Calculated properties

| formula | symmetry | case | method | mean initial-state E<sub>B</sub>(Y 3d5/2) [eV] | range of initial-state Y 3d5/2 binding energies across sites [eV] |
|---|---|---|---|---|---|
| Lu3YMg2B4 | P-3m1 | element: Y | r2SCAN, initial state alone | 155.48 | 0.00 |